First-principles data

We ran PBEsol on ZnGeAl (P4mm) (on the lattice of ZnLiAl) and found that its mean distance to the nearest neighbour is 2.648 Å and its mean distance from the Ge site to its 9 nearest neighbours is 2.782 Å.

We ran r2SCAN on tetragonal gallium selenide (I4/mcm, no. 140) (+2.4% uniaxial strain along [110], other dimensions held) and found that its mean distance to the nearest neighbour is 2.606 Å, its shortest distance from Ga to its first shell of neighbours is 2.428 Å and its longest distance from Ga to its first shell of neighbours is 3.350 Å.

When cubic BST50 (Fm-3m, no. 225) (+1.5% biaxial strain in the (111) plane, other dimensions held) is calculated with PBEsol, the mean distance to the nearest neighbour is 2.153 Å, the shortest distance from Sr to its first shell of neighbours is 2.802 Å and the longest distance from Sr to its first shell of neighbours is 2.830 Å.

We ran PBE on monoclinic KAu3S2 (C2/m, no. 12) (-2.25% biaxial strain in the (001) plane, other dimensions held) and found that its mean distance to the nearest neighbour is 2.468 Å, its shortest distance from K to its first shell of neighbours is 3.182 Å and its longest distance from K to its first shell of neighbours is 3.542 Å.

We ran PBE on orthorhombic Ag3Cu3Bi2 (Pmm2, no. 25) (+3% biaxial strain in the (001) plane, other dimensions held) and found that its mean distance to the nearest neighbour is 2.763 Å, its shortest distance from Ag to its first shell of neighbours is 2.755 Å and its longest distance from Ag to its first shell of neighbours is 3.322 Å.

We ran PBE on monoclinic Mn2STe (Cm, no. 8) (on the lattice of Cd2STe) and found that its mean distance to the nearest neighbour is 2.632 Å and its mean distance from the Mn site to its 4 nearest neighbours is 2.726 Å.

When monoclinic PdPt2NiSi4 (Pm, no. 6) (on the lattice of CoPt2NiSi4) is calculated with r2SCAN, the mean distance to the nearest neighbour is 2.339 Å and the mean distance from the Pd site to its 10 nearest neighbours is 2.575 Å.

We ran PBEsol on Fe5ZnO8 (F-43m) (+1% uniaxial strain along [111], other dimensions held) (remark: not the ground state) and found that its mean distance to the nearest neighbour is 1.920 Å, its shortest distance from O to its first shell of neighbours is 1.909 Å and its longest distance from O to its first shell of neighbours is 1.950 Å.

When a sheet of SnGeBi4Te8 (+2.4% biaxial strain in its plane) is calculated with r2SCAN, the mean distance to the nearest neighbour is 3.073 Å, the height between the outermost atoms is 10.90 Å, the shortest distance from Ge to its first shell of neighbours is 3.062 Å and the longest distance from Ge to its first shell of neighbours is 3.070 Å.

When tetragonal HfTi3O8 (P-4m2, no. 115) (+4.5% shear strain between [110] and [001]) is calculated with PBE (remark: doubtful: the cells may differ in a second way, such as a distortion that only some of them made, so their differences needn't come from the stated change), the mean distance to the nearest neighbour is 1.949 Å, the shortest distance from Ti to its first shell of neighbours is 1.892 Å and the longest distance from Ti to its first shell of neighbours is 2.062 Å.

When an atomically thin sheet of NbSeTe is calculated with PBEsol, the mean distance to the nearest neighbour is 2.647 Å, the height between the outermost atoms is 3.793 Å, the lattice constant a is 3.479 Å, the lattice constant b is 6.048 Å and the mean distance from the Nb site to its 8 nearest neighbours is 2.857 Å.

When monoclinic W2Mo2Ge3Si5 (Pm, no. 6) (+3% uniaxial strain along [010], other dimensions held) is calculated with PBEsol, the mean distance to the nearest neighbour is 2.603 Å, the shortest distance from W to its first shell of neighbours is 2.596 Å and the longest distance from W to its first shell of neighbours is 2.712 Å.

We ran PBE on GeSi7 (Pm) (on the lattice of SnSi7) and found that its mean distance to the nearest neighbour is 2.419 Å and its mean distance from the Ge site to its 4 nearest neighbours is 2.459 Å.

We ran PBE on rhombohedral In2GaAlAs4 (R3m, no. 160) (on the lattice of In2GaAlP4) and found that its mean distance to the nearest neighbour is 2.437 Å and its mean distance from the As site to its 4 nearest neighbours is 2.485 Å.

When B3N2Sb (Imm2) (on the lattice of B3N2As) is calculated with PBE, the mean distance to the nearest neighbour is 1.659 Å and the mean distance from the Sb site to its 4 nearest neighbours is 2.113 Å.

When cubic lanthanum hexaboride (Pm-3m, no. 221) (+4.5% shear strain between [110] and [001]) is calculated with PBE, the mean distance to the nearest neighbour is 1.849 Å, the shortest distance from B to its first shell of neighbours is 1.660 Å and the longest distance from B to its first shell of neighbours is 1.769 Å.

We ran PBEsol on cubic rubidium hexafluoronickelate(IV) (Fm-3m, no. 225) (+3% biaxial strain in the (001) plane, other dimensions held) and found that its mean distance to the nearest neighbour is 2.068 Å, its shortest distance from F to its first shell of neighbours is 1.790 Å and its longest distance from F to its first shell of neighbours is 1.792 Å.

We ran PBEsol on tetragonal magnesium oxide (P4_2/mnm, no. 136) (+2% uniaxial strain along [001], other dimensions held) and found that its mean distance to the nearest neighbour is 1.972 Å, its shortest distance from Mg to its first shell of neighbours is 1.972 Å and its longest distance from Mg to its first shell of neighbours is 2.011 Å.

When TiSiO4 (Cmmm) (+2% uniaxial strain along [001], other dimensions held) is calculated with PBE, the mean distance to the nearest neighbour is 1.854 Å, the shortest distance from Si to its first shell of neighbours is 1.831 Å and the longest distance from Si to its first shell of neighbours is 1.842 Å.

When monoclinic TiCoNi2Al4 (Pm, no. 6) (on the lattice of TiCoNi2Si4) is calculated with PBEsol, the mean distance to the nearest neighbour is 2.316 Å and the mean distance from the Al site to its first shell of neighbours is 2.565 Å.

When orthorhombic Al3NP2 (C222, no. 21) (+2% uniaxial strain along [100], other dimensions held) is calculated with PBEsol, the mean distance to the nearest neighbour is 2.108 Å, the shortest distance from P to its first shell of neighbours is 2.312 Å and the longest distance from P to its first shell of neighbours is 2.377 Å.

We ran LDA on hexagonal SnSiO4 (P-6m2, no. 187) (on the lattice of GeSiO4) and found that its mean distance to the nearest neighbour is 1.584 Å and its mean distance from the Sn site to its 4 nearest neighbours is 1.785 Å.

We ran PBEsol on orthorhombic TiMoSi4 (Amm2, no. 38) (+1.6% uniaxial strain along [100], other dimensions held) and found that its mean distance to the nearest neighbour is 2.507 Å, its shortest distance from Si to its first shell of neighbours is 2.431 Å and its longest distance from Si to its first shell of neighbours is 2.788 Å.

When hexagonal ScNbSe2Te2 (P-6m2, no. 187) (on the lattice of YNbSe2Te2) is calculated with r²SCAN+D3(BJ), the mean distance to the nearest neighbour is 2.771 Å and the mean distance from the Sc site to its 6 nearest neighbours is 2.699 Å.

We ran PBE on trigonal InAl2Sb3 (P3m1, no. 156) (+1.5% uniaxial strain along [1-100], other dimensions held) and found that its mean distance to the nearest neighbour is 2.729 Å, its shortest distance from Al to its first shell of neighbours is 2.694 Å and its longest distance from Al to its first shell of neighbours is 2.761 Å.

We ran r2SCAN on rhombohedral Ga7Te10 (R32, no. 155) (+2.4% uniaxial strain along [1-100], other dimensions held) and found that its mean distance to the nearest neighbour is 2.611 Å, its shortest distance from Te to its first shell of neighbours is 2.562 Å and its longest distance from Te to its first shell of neighbours is 2.706 Å.

We ran r²SCAN+D3(BJ) on alpha-bismuth monoiodide (C2/m, no. 12) (+2.4% shear strain between [010] and [100]) and found that its mean distance to the nearest neighbour is 3.076 Å, its shortest distance from Bi to its first shell of neighbours is 3.023 Å and its longest distance from Bi to its first shell of neighbours is 3.131 Å.

When an atomically thin sheet of copper monotelluride (+1.5% biaxial strain in its plane) is calculated with PBE, the mean distance to the nearest neighbour is 2.623 Å, the height between the outermost atoms is 3.780 Å, the shortest distance from Te to its first shell of neighbours is 2.623 Å and the longest distance from Te to its first shell of neighbours is 2.711 Å.

When an atomically thin sheet of gallium(II) sulfide (+0.75% uniaxial strain in its plane, at right angles to a shortest lattice vector) is calculated with PBEsol (remark: doubtful), the mean distance to the nearest neighbour is 2.328 Å and the shortest distance from Ga to its first shell of neighbours is 2.328 Å.

When an atomically thin sheet of NbSnSSe3 (on the lattice of VSnSSe3) is calculated with PBE, the mean distance to the nearest neighbour is 2.552 Å, the height between the outermost atoms is 3.289 Å and the mean distance from the Nb site to its 6 nearest neighbours is 2.591 Å.

We ran PBE on titanium dioxide(B) (C2/m, no. 12) (+1.6% biaxial strain in the (001) plane, other dimensions held) and found that its mean distance to the nearest neighbour is 1.879 Å, its shortest distance from O to its first shell of neighbours is 1.780 Å and its longest distance from O to its first shell of neighbours is 2.169 Å.

When hexagonal WMoSe4 (P-6m2, no. 187) (+2% biaxial strain in the (0001) plane, other dimensions held) is calculated with r²SCAN+D3(BJ), the mean distance to the nearest neighbour is 2.544 Å, the shortest distance from W to its first shell of neighbours is 2.546 Å and the longest distance from W to its first shell of neighbours is 2.546 Å.